When Pt on Si's site with added H near the interface of SiO2 on Si0.75Ge0.25(001) strained to Si (at a depth of 3.4 Å in the Si0.75Ge0.25 from interface 1) is calculated with TASK (remark: one site in one model; one charge is only metastable; not checked against measurements), the transition level above valence band of Si0.75Ge0.25 (+1/0) is -0.15 eV and the transition level above valence band of Si0.75Ge0.25 (-1/-2) is 0.97 eV.